Computed values

| formula | symmetry | system | functional | remark | result | observed |
|---|---|---|---|---|---|---|
| Mg2V2O7 | C2/m | - | r²SCAN | doubtful | average electron effective mass 2.30 m₀ | - |
| BiSnSbTe4 | R3m | - | optPBE-vdW | - | harmonic mean of the directional hole effective masses 0.132 m₀ | - |
| cinnabar-phase CdTe | - | +0.5% strain applied along the [1-100] axis | r²SCAN | - | theoretical energy gap 0.59 eV | unstrained CdTe (phase not stated): band gap 1.5 eV (rounded value) |
| Ga3AlNAs3 | #6 | - | r²SCAN | - | a 6.209 Å; unit-cell parameter b 3.749 Å; lattice parameter c 6.591 Å; volumetric mass density 5.140 g/cm³; average nearest-neighbor distance 2.205 Å; conventional unit cell angle β 90.55 degrees | - |
| MgCdSTe | P3m1 | - | SCAN | - | theoretical energy gap 1.05 eV | - |
| ZnNb2B6 | #191 | - | BEEF-vdW | - | minimum optical phonon frequency ω_min at the Γ point (imaginary modes negative) 128.7 1/cm | - |
| Ti3Mo2 | #166 | (0001) biaxial strain, ε = +2% | MACE-MPA-0 (machine-learned potential) | - | minimum optical phonon frequency ω_min at the Γ point (imaginary modes negative) 163.7 1/cm | - |
| ZrSe2I2 | #12 | - | LDA | without LO-TO splitting | highest phonon wavenumber at q = 0 (without LO–TO splitting) 313 1/cm | - |